crystal; symmetry; method; result
Ba5B4TeO14; P4/mnc, #128; r2SCAN; "density 5.22 g/cm3; decomposition energy ΔEd (compound minus competing phases) -12 meV per atom; atomization energy per atom 5.95 eV atom⁻¹"
Hf2ZnC; P63/mmc; r2SCAN; theoretical bandgap energy 0.00 eV
Ni-In compound NiIn5; Pmma, #51; r2SCAN; "density 7.87 g/cm3; atomization energy per atom 2.84 eV atom⁻¹; Fermi-level density of states 0.36 per eV per atom"
NaCu(SO4)F; C2/c, #15; r²SCAN+U; "density 3.61 g/cm3; decomposition energy ΔEd (compound minus competing phases) -10 meV per atom"
hafnium titanium carbide (HfTi3C4); R-3m, #166; r2SCAN; K0 255 GPa
Sb2C4O5F12 (130) surface; C2/c, #15; r²SCAN+D4; surface energy σ 0.07 J/m²
indium aluminum oxide (InAlO3); P63/mmc, #194; derived from the RPA on the volume (on r²SCAN's orbitals); ρ_RPA 5.77 g/cm3
barium magnesium oxide (BaMg2O3); Cmc21, #36; HSE06; "theoretical direct band gap 5.18 eV; theoretical band gap with SOC 5.06 eV"